crystal & symmetry & case & functional & result \\
\hline
Cs5AgP2 & P63/mmc & neutral Ag vacancy & r2SCAN meta-GGA & change in net magnetic moment per vacancy 0.93 Bohr magnetons \\
Bi2Sb3As3O12 & P-1 & - & r2SCAN meta-GGA & bulk modulus B0 17 GPa \\
MgNiGa2 & Cmcm & - & r²SCAN+rVV10 & atomic volume 15.1 Å³ per atom \\
MnSn & P63/mmc & - & r2SCAN meta-GGA & G 30 GPa; E 79 GPa \\
Ce2BiO6 & I4/mmm & - & r²SCAN+rVV10 & bulk modulus B0 181 GPa \\
K2LiAg3Sb2S8 & P-4 & - & r2SCAN meta-GGA & computed energy band gap 1.18 eV \\
Na2Ni3O7 & P-1 & - & DFT (PBEsol) & largest {hkl} Wulff area fraction 31 %; degree of flatness of the equilibrium particle shape 1.77; elongation of the equilibrium morphology 1.04; Wulff crystal sphericity 0.87 \\
Ba3SrO4 & Pm-3m & - & HSE06 hybrid DFT & computed energy band gap 3.45 eV \\